intermetallic Nb$_{3}$Pd (Pm$\bar{3}$n), neutral H interstitial defect, 32-atom simulation cell
functional: DFT (r2SCAN)
mean density of states in a window of roughly ±0.4 eV centred on E$_{F}$: 1.022 states/eV per atom

Ti2NbPd8 (C2/m)
functional: DFT (PBEsol)
mean density of states in a window of roughly ±0.4 eV centred on E$_{F}$: 0.586 states/eV per atom

intermetallic Fe$_{3}$Ni (P2/m)
functional: DFT (LDA)
mean density of states in a window of roughly ±0.4 eV centred on E$_{F}$: 1.171 states/eV per atom
spin polarization near E$_{F}$: -27.48 %
largest atomic spin magnetic moment: 2.425 Bohr magnetons

intermetallic Sc$_{3}$Ru$_{2}$Pt (P$\bar{3}$m1), Al substituting for Pt, 1/6 substitution
functional: DFT (PBEsol)
mean density of states in a window of roughly ±0.4 eV centred on E$_{F}$: 0.395 states/eV per atom

Sr$_{2}$MnFeO$_{6}$ (strontium manganese iron oxide) (P4/mmm), neutral Sr monovacancy, 40-atom simulation cell
functional: DFT (r2SCAN)
mean density of states in a window of roughly ±0.4 eV centred on E$_{F}$: 0.260 states/eV per atom
spin polarization near E$_{F}$: 14.36 %
net magnetic moment of the simulation cell (spin only): 26.62 Bohr magnetons
largest atomic spin magnetic moment: 2.979 Bohr magnetons

intermetallic BaLaBi (I4/mmm), neutral La monovacancy, 30-atom simulation cell
functional: r²SCAN+SOC
mean density of states in a window of roughly ±0.4 eV centred on E$_{F}$: 0.978 states/eV per atom

Ti3V2CN4 (I4mm), neutral V vacancy (next to 6 N), 50-atom cell
functional: optB88-vdW
mean density of states in a window of roughly ±0.4 eV centred on E$_{F}$: 0.488 states/eV per atom

Sc3PTe (P21/m)
functional: HISS
mean density of states in a window of roughly ±0.4 eV centred on E$_{F}$: 0.513 states/eV per atom

intermetallic MnGaAl (Amm2), Zn substituting for Al (site 1 of 2), 1/12 substitution
functional: HSEsol
mean density of states in a window of roughly ±0.4 eV centred on E$_{F}$: 0.305 states/eV per atom
spin polarization near E$_{F}$: -15.30 %
net magnetic moment of the simulation cell (spin only): 31.98 Bohr magnetons
largest atomic spin magnetic moment: 3.179 Bohr magnetons

Y$_{2}$PoTe (P4/mmm)
functional: optB86b-vdW
mean density of states in a window of roughly ±0.4 eV centred on E$_{F}$: 0.598 states/eV per atom

UCu2Si2 (I4/mmm), La substituting for U, 1 in 5
functional: HSE12s
mean density of states in a window of roughly ±0.4 eV centred on E$_{F}$: 0.281 states/eV per atom
spin polarization near E$_{F}$: 39.28 %
net magnetic moment of the simulation cell (spin only): 10.92 Bohr magnetons
largest atomic spin magnetic moment: 2.428 Bohr magnetons

TaPtGe (tantalum platinum germanide) (Pnma)
functional: BLYP
mean density of states in a window of roughly ±0.4 eV centred on E$_{F}$: 0.524 states/eV per atom

CoSi$_{4}$ (cobalt silicide) (P3$_{1}$21), As substituting for Si (site 2 of 3), 1/24 substitution
functional: HISS
mean density of states in a window of roughly ±0.4 eV centred on E$_{F}$: 0.145 states/eV per atom

Sc6O (P-31m)
functional: WC
mean density of states in a window of roughly ±0.4 eV centred on E$_{F}$: 1.436 states/eV per atom

Sn$_{3}$SiGe$_{4}$ (Amm2), neutral Ge-on-Si antisite, 32-atom simulation cell
functional: DFT (PBEsol)
mean density of states in a window of roughly ±0.4 eV centred on E$_{F}$: 0.114 states/eV per atom

AuInSn (P42/mmc), Ge substituting for Sn, 25% Ge
functional: v2-sregTM
mean density of states in a window of roughly ±0.4 eV centred on E$_{F}$: 0.363 states/eV per atom

MgLa2Pt3Sn4 (P-4m2), neutral Mg-on-Sn antisite (site 3 of 3), 30-atom cell
functional: BEEF-vdW
mean density of states in a window of roughly ±0.4 eV centred on E$_{F}$: 0.487 states/eV per atom

Nb$_{2}$WAlC$_{2}$ (niobium tungsten aluminum carbide) (P6$_{3}$mc), neutral C monovacancy (next to 3 Nb and 3 W), 48-atom simulation cell
functional: OFR2
mean density of states in a window of roughly ±0.4 eV centred on E$_{F}$: 0.380 states/eV per atom

intermetallic Ti$_{3}$NiAg$_{2}$Al$_{15}$ (Cm)
functional: rev-vdW-DF2
mean density of states in a window of roughly ±0.4 eV centred on E$_{F}$: 0.498 states/eV per atom

intermetallic InSn (P$\bar{6}$m2), Cd substituting for In, 1/18 substitution
functional: hybrid DFT (HSE06)
remark: doubtful
mean density of states in a window of roughly ±0.4 eV centred on E$_{F}$: 0.441 states/eV per atom

intermetallic LaScNi$_{10}$ (Pmmm), neutral Ni monovacancy (site 5 of 5), 24-atom simulation cell
functional: DFT (PBEsol)
mean density of states in a window of roughly ±0.4 eV centred on E$_{F}$: 1.229 states/eV per atom
spin polarization near E$_{F}$: -25.69 %
net magnetic moment of the simulation cell (spin only): 4.993 Bohr magnetons
largest atomic spin magnetic moment: 0.406 Bohr magnetons

intermetallic Pd$_{3}$Cu$_{4}$ (R$\bar{3}$), Zn substituting for Cu (next to 8 Cu), 1/16 substitution
functional: DFT (r2SCAN)
remark: doubtful
mean density of states in a window of roughly ±0.4 eV centred on E$_{F}$: 0.393 states/eV per atom

RbF2 (I4/mmm), Cs substituting for Rb, 1 in 8
functional: HISS
mean density of states in a window of roughly ±0.4 eV centred on E$_{F}$: 0.682 states/eV per atom

rock salt InP, Y substituting for In, 1/16 substitution
functional: HSE12
mean density of states in a window of roughly ±0.4 eV centred on E$_{F}$: 0.351 states/eV per atom

NiAs-type SnCu (P6$_{3}$/mmc), Co substituting for Sn, 1/16 substitution
functional: DFT (r2SCAN)
mean density of states in a window of roughly ±0.4 eV centred on E$_{F}$: 0.336 states/eV per atom
spin polarization near E$_{F}$: -11.41 %
net magnetic moment of the simulation cell (spin only): 2.088 Bohr magnetons
largest atomic spin magnetic moment: 2.164 Bohr magnetons

InBiO$_{2}$ (indium bismuth oxide) (R$\bar{3}$m), Cd substituting for In, 1/7 substitution
functional: HSE03
mean density of states in a window of roughly ±0.4 eV centred on E$_{F}$: 0.122 states/eV per atom

Ba$_{2}$ZnGa$_{4}$Si$_{3}$ (barium zinc gallium silicide) (P$\bar{4}$m2)
functional: vdW-DF2
mean density of states in a window of roughly ±0.4 eV centred on E$_{F}$: 0.300 states/eV per atom

Rh3NiZn4 (P4/mmm), Mn substituting for Ni, 1 in 4
functional: r²SCAN+rVV10
mean density of states in a window of roughly ±0.4 eV centred on E$_{F}$: 0.511 states/eV per atom
spin polarization near E$_{F}$: -6.86 %
net magnetic moment of the simulation cell (spin only): 4.358 Bohr magnetons
largest atomic spin magnetic moment: 3.959 Bohr magnetons

Pd$_{3}$S (palladium sulfide) (Cmcm)
functional: HISS
mean density of states in a window of roughly ±0.4 eV centred on E$_{F}$: 0.256 states/eV per atom

intermetallic IrPd$_{3}$Al$_{4}$ (R3), neutral Al monovacancy (next to 6 Al, 1 Ir and 6 Pd), 32-atom simulation cell
functional: DFT (LDA)
mean density of states in a window of roughly ±0.4 eV centred on E$_{F}$: 0.403 states/eV per atom

intermetallic MoPd$_{6}$Zn (P4/mmm)
functional: GAM
mean density of states in a window of roughly ±0.4 eV centred on E$_{F}$: 0.715 states/eV per atom

intermetallic Zr$_{6}$Co$_{4}$AgAu (I4/mmm)
functional: DFT (r2SCAN)
remark: doubtful: the cells may be in different spin or electronic states, so their differences needn't come from the stated change
mean density of states in a window of roughly ±0.4 eV centred on E$_{F}$: 1.090 states/eV per atom